Computed values

| Crystal | System | Method | Result |
|---|---|---|---|
| gaseous InMe⁺ | doublet, cation of: methylindium | ωB97X-D3(BJ) | distance between In and C 2.344 Å |
| protonolysis reaction In(CH3)3(g) + N2H4(g) → In(NH2NH)(CH3)2(g) + CH4(g) | - | ωB97X-D3(BJ) | length of the reacting In–C bond in the first reactant 2.15 Å; Mayer bond order (MBO) of the reactive In–C bond in the first reactant 1.03; Hirshfeld charge of In in the first reactant 0.60 e; internuclear distance of the reacting H–N bond in the second reactant 1.02 Å; BO_Mayer(H–N) of the reacting bond in reactant 2 0.99 |
| In(CH3)3 + SiH(CH3)3 → InH(CH3)2 + Si(CH3)4 (gas-phase ligand exchange) | - | ωB97X-D3(BJ) | length of the reacting In–C bond in the first reactant 2.15 Å; Mayer bond order (MBO) of the reactive In–C bond in the first reactant 1.03; Hirshfeld charge of In in the first reactant 0.60 e; internuclear distance of the reacting Si–H bond in the second reactant 1.49 Å; BO_Mayer(Si–H) of the reacting bond in reactant 2 0.94; Hirshfeld charge at the Si center of the second reactant 0.36 e |
| gaseous In(CH2Ph)Cl2⁻ | doublet, anion of: (benzyl)dichloroindium | ωB97X-D3(BJ) | centre-to-ligand In–C distance 2.230 Å; centre-to-ligand In–Cl distance 2.461 Å; C–In–Cl angle 103 °; bond angle ∠(Cl–In–Cl) 106 ° |
| gaseous InMe2(SiCl3)⁺ | doublet, cation of: dimethyl(trichlorosilyl)indium | ωB97X-D3(BJ) | centre-to-ligand In–C distance 2.092 Å; distance between In and Si 2.881 Å; bond angle ∠(C–In–C) 166 °; C–In–Si angle 97 ° |
| gaseous In(vinyl)3 | name: trivinylindium | ωB97X-D3(BJ) | centre-to-ligand In–C distance 2.128 Å; bond angle ∠(C–In–C) 120 ° |